crystal  space group  system  functional  remark  result
layer of adsorbed cyclopentadienyl (Cp) on the Si-terminated (111) surface of NiSi₂  -  1.15 nm² cell  rev-vdW-DF2  a forced packing, past saturation  work function (6.1 per nm²) 4.06 eV; mean Bader charge per adsorbate (6.1 per nm²) -0.59 e
Au adatom on freestanding O-doped divacancy graphene with 4 O atoms substituted at the vacancy edge  -  where it lands, in a periodic sheet of 70 atoms  r2SCAN+rVV10  -  work function (on the atom's side) 4.26 eV
rhodium silicide (RhSi)  Pnma  freestanding nanowire (growth direction [100], diameter 0.43 nm), 6 atoms per repeat, as Rh3Si3  RPBE on rescaled r2SCAN geometries  this method missed its lab check on elements' work functions; partly reconstructed from the ideal cut  work function 3.84 eV
osmium (Os)  P6₃/mmc  isolated 0.71 nm thick (101̄0) slab, 6 atomic layers, both faces Os-terminated and cut 0.79 Å above the next layer  RPBE on rescaled r2SCAN geometries  this method missed its lab check on elements' work functions  work function 5.04 eV
CH₃C on CsCl-type RuSi(110) with mixed Ru/Si termination  -  0.97 nm² cell  rev-vdW-DF2  a forced packing, past saturation  work function (11.3 per nm²) 3.28 eV; mean Bader charge per adsorbate (11.3 per nm²) -1.12 e; work function (12.3 per nm²) 3.14 eV; mean Bader charge per adsorbate (12.3 per nm²) -1.11 e
pseudomorphic Al on Zr(0001)  -  3 monolayers  r2SCAN+rVV10  the slab's magnetism may be an artefact  work function 4.46 eV; shortest distance from the first layer to substrate Zr 2.99 Å; magnitude of the top layer's Hirshfeld spin moment per atom 0.00 μB
Au on Ir(111) in pseudomorphic registry  -  3 monolayers  r2SCAN+rVV10  -  work function 5.54 eV; shortest distance from the first layer to substrate Ir 2.89 Å; Bader charge per atom of the first layer -0.02 e; magnitude of the top layer's Hirshfeld spin moment per atom 0.00 μB; top layer's d-band centre relative to the Fermi level -3.77 eV
rhodium aluminide (RhAl)  Pm3̄m  freestanding nanowire (growth direction [110], diameter 1.2 nm), 36 atoms per repeat, as Al18Rh18  RPBE on rescaled r2SCAN geometries  this method missed its lab check on elements' work functions  work function 4.13 eV
initially bare NiSi(010), in the setting Pnma, whose b is the shortest axis, after adsorbing 3.5 Br per nm²  -  1.13 nm² cell  RPBE//r2SCAN+rVV10  a rebuilt layer, which a real surface needn't reach; the starting surface has a lower form  work function 4.94 eV; change in work function from the unmodified surface 0.39 eV
copper (Cu)  Fm3̄m  freestanding nanowire (growth direction [100], diameter 0.45 nm), 5 atoms per repeat  PBEsol on rescaled r2SCAN geometries  this method missed its lab check on elements' work functions  work function 4.35 eV
CH₃C adlayer on Si-terminated Mo₅Si₃(110)  -  1.01 nm² cell  rev-vdW-DF2  -  work function (6.0 per nm²) 3.93 eV; mean Bader charge per adsorbate (6.0 per nm²) -1.32 e; work function (7.0 per nm²) 3.86 eV; mean Bader charge per adsorbate (7.0 per nm²) -1.37 e; work function (8.0 per nm²) 3.80 eV; mean Bader charge per adsorbate (8.0 per nm²) -1.40 e
adlayer of tmm on Ru(10-11)  -  0.93 nm² cell, tmm: trimethylenemethane  rev-vdW-DF2  -  work function (1.1 per nm²) 4.50 eV; mean Bader charge per adsorbate (1.1 per nm²) -0.52 e; work function (2.2 per nm²) 4.03 eV; mean Bader charge per adsorbate (2.2 per nm²) -0.59 e; work function (3.2 per nm²) 3.92 eV; mean Bader charge per adsorbate (3.2 per nm²) -0.57 e